DFT results

tetragonal Ti2N (dititanium nitride) (space group P4_2/mnm, tetragonal), interstitial sulfur diffusion, resting state: S_N + kicked-out N / RPBE on rescaled r2SCAN geometries (remark: not checked against measurements; the lowest interstitial has a host atom off its site, which may take a high barrier to reach; in the undisturbed crystal it would dissolve less, bind to vacancies more strongly and perhaps move faster; reaching this path from the most stable site may cost more) / migration energy Em along [001] excluding zero-point energy: 0.65 eV / migration energy Em along [001] including r2SCAN ZPE: 0.62 eV